When the reaction SiH* → H* + Si* on Mo(110) is calculated with optB88-vdW//rev-vdW-DF2 (remark: the same calculation in rev-vdW-DF2 missed its lab check), the activation barrier relative to the adsorbed reactant is 0.35 eV.

When the reaction SiClF* → SiCl* + F* on Si-terminated MnP-type RhSi(011) (axes b < a < c) is calculated with r²SCAN+rVV10//rev-vdW-DF2 (remark: the same calculation in rev-vdW-DF2 missed its lab check), the activation barrier relative to the adsorbed reactant is 0.53 eV.

When CHNH2* → CNH2* + H* on W(110) is calculated with r²SCAN+rVV10//rev-vdW-DF2 (remark: the same calculation in rev-vdW-DF2 missed its lab check), the activation barrier relative to the adsorbed reactant is 0.29 eV.

We ran rev-vdW-DF2 on the reaction Ta(NH2)F4* → Ta(HF)(NH)F3* on N-terminated ε-TaN(10-11) (remark: this method missed its lab check) and found that its activation barrier relative to the adsorbed reactant is 1.59 eV.

We ran rev-vdW-DF2 on the reaction HN(CH3)2* → N(CH3)2* + H* on Hf/N-terminated HfN(100) (remark: this method missed its lab check; the program warned about an electronic state) and found that its activation barrier relative to the adsorbed reactant is 0.99 eV and its Ea,app (from the gas-phase reactant) is -0.22 eV.

We ran RPBE//rev-vdW-DF2 on the reaction CH3NC(CH3)NCH* → CH3NC(CH3)N* + CH* on Al-terminated RuAl(100) and found that its activation barrier relative to the adsorbed reactant is 0.91 eV.

We ran optB88-vdW//rev-vdW-DF2 on CH3N(C)CH2CN(CH3)CH3* → CH3N(C)CH2CN(CH2)CH3* + H* on Ni(111) (remark: the same calculation in rev-vdW-DF2 missed its lab check) and found that its activation barrier relative to the adsorbed reactant is 0.92 eV.

When the reaction HCN* → CH* + N* on Cu(111) is calculated with rev-vdW-DF2 (remark: this method missed its lab check), the activation barrier relative to the adsorbed reactant is 2.30 eV and the Ea,app (from the gas-phase reactant) is 1.94 eV.

We ran r²SCAN+rVV10//rev-vdW-DF2 on HCO* → CH* + O* on Ru(10-15) (remark: the same calculation in rev-vdW-DF2 missed its lab check) and found that its activation barrier relative to the adsorbed reactant is 0.53 eV.

We ran RPBE//rev-vdW-DF2 on the reaction OH* → H* + O* on Mo/N-terminated β-Mo2N(001) and found that its activation barrier relative to the adsorbed reactant is 0.85 eV.

When the reaction NH3* → NH2* + H* on Ru/Si-terminated CsCl-type RuSi(110) is calculated with RPBE//rev-vdW-DF2, the activation barrier relative to the adsorbed reactant is 1.46 eV and the Ea,app (from the gas-phase reactant) is 0.95 eV.

When the dissociation of adsorbed SiIOH into adsorbed OH and SiI on the Si-terminated (112) surface of tetragonal WSi2 is calculated with RPBE//rev-vdW-DF2, the activation barrier relative to the adsorbed reactant is 0.43 eV.

We ran r²SCAN+rVV10//rev-vdW-DF2 on the reaction Al(C2H5)2(EtCp)* → Al(C2H5)(EtCp)* + C2H5* on Al/Ni-terminated NiAl(110) (remark: the same calculation in rev-vdW-DF2 missed its lab check; a bond is so stretched that an adsorbate may be little more than its pieces; the path may not begin at the reactant's pose) and found that its activation barrier relative to the adsorbed reactant is 0.39 eV.

We ran optB88-vdW//rev-vdW-DF2 on AlH3(N(CH3)3)(ads) → AlH3(ads) + N(CH3)3(ads) on CoAl(110) (Al/Co-terminated) (remark: the same calculation in rev-vdW-DF2 missed its lab check; it probably has a faster way to split) and found that its activation barrier relative to the adsorbed reactant is 0.76 eV and its Ea,app (from the gas-phase reactant) is -2.53 eV.

We ran r²SCAN+rVV10//rev-vdW-DF2 on the elementary step *SiIN(C(CH3)(NCH3))(CH3) → *SiN(C(CH3)(NCH3))(CH3) + *I over IrSi(011) (Si-terminated, cell with b < a < c) (remark: the same calculation in rev-vdW-DF2 missed its lab check) and found that its activation barrier relative to the adsorbed reactant is 0.54 eV.

When MoOCl4_ads → MoOCl3_ads + Cl_ads on silicon-terminated Mo5Si3(110) is calculated with rev-vdW-DF2 (remark: this method missed its lab check; it probably has a faster way to split), the activation barrier relative to the adsorbed reactant is 0.10 eV and the Ea,app (from the gas-phase reactant) is -3.37 eV.

We ran RPBE//rev-vdW-DF2 on the decomposition of chemisorbed or physisorbed SiH3Cl to surface-bound SiH3 and Cl on Co/Si-terminated CoSi2(110) (remark: it probably has a faster way to split; the reactant is unbound in this method, so this means little) and found that its activation barrier relative to the adsorbed reactant is 0.65 eV.

We ran optB88-vdW//rev-vdW-DF2 on Ti(NH2)Cl* dissociation into TiCl* and NH2* on the N/Ti-terminated TiN(100) surface (remark: the same calculation in rev-vdW-DF2 missed its lab check) and found that its activation barrier relative to the adsorbed reactant is 2.04 eV.

When the reaction CH2CHCHNC* → CH2CHCH* + CN* on Ni-terminated δ-Ni2Si(100) (axes b < a < c) is calculated with optB88-vdW//rev-vdW-DF2 (remark: the same calculation in rev-vdW-DF2 missed its lab check), the activation barrier relative to the adsorbed reactant is 1.12 eV.

We ran r²SCAN+rVV10//rev-vdW-DF2 on the reaction Mo(CH3C(CH2)(CH3)N)((CH3)3CN)(N(CH3)2)2* → Mo((CH3)3CN)(N(CH3)2)2* + CH3C(CH2)(CH3)N* on Si-terminated tetragonal MoSi2(112) (remark: the same calculation in rev-vdW-DF2 missed its lab check; the barrier may be far too high, as the path may not begin at the reactant's lowest pose) and found that its activation barrier relative to the adsorbed reactant is 1.51 eV.

We ran r²SCAN+rVV10//rev-vdW-DF2 on dissociation of adsorbed CF into C* and F* on Ir(211) (remark: the same calculation in rev-vdW-DF2 missed its lab check) and found that its activation barrier relative to the adsorbed reactant is 1.03 eV.

We ran RPBE//rev-vdW-DF2 on the reaction Ti(N(CH3)2)* → Ti* + N(CH3)2* on Si-terminated C49-TiSi2(021) (axes a < c < b) and found that its activation barrier relative to the adsorbed reactant is 1.72 eV.

When AlBrCl_ads → AlCl_ads + Br_ads on aluminum-terminated Al3Ti(110) is calculated with rev-vdW-DF2 (remark: this method missed its lab check; the top lies below the separated reactants or products), the activation barrier relative to the adsorbed reactant is 0.30 eV.

When the reaction Ni(CO)3* → Ni(CO)2* + CO* on Si-terminated NiSi2(111) is calculated with RPBE//rev-vdW-DF2 (remark: the saddle has no imaginary mode on a rigid slab), the activation barrier relative to the adsorbed reactant is 0.24 eV.